Calculations on a surface Co atom (bonded to 7 Si, and to B of the adsorbate; 0.4 Å below the adsorbate-free surface's top heavy atom) beside reacted BF3 (split into BF2 (on Co) and F (on Si)) on uncovered (111) face of CoSi2 with a terminal silicon–cobalt–silicon trilayer (coverage = 0.91/nm2) with r2SCAN ΔSCF on r2SCAN+rVV10 geometries (remark: its lab check passed, but had no case like this; other products may be lower) yield a Co 2p3/2 core-level shift with respect to the substrate line of 0.05 eV, an initial-state Co 2p3/2 chemical shift referenced to the substrate signal of 0.18 eV and a Co 2p3/2 core-level shift from the substrate line (final-state part only) of -0.13 eV.
Calculations on a surface Co atom (bonded to H and 9 Co; level with the adsorbate-free surface's top heavy atom; one of 2 alike) beside reacted MeSH (split into CH3S (on Co) and H (on Co)) on bare Co(0001) slab (coverage = 1.19/nm2) with r2SCAN ΔSCF on r2SCAN+rVV10 geometries (remark: its lab check passed, but had no case like this; other products may be lower; about the mean of a spin-split line) yield a Co 2p3/2 core-level shift with respect to the substrate line of -0.03 eV, an initial-state Co 2p3/2 chemical shift referenced to the substrate signal of -0.05 eV and a Co 2p3/2 core-level shift from the substrate line (final-state part only) of 0.02 eV.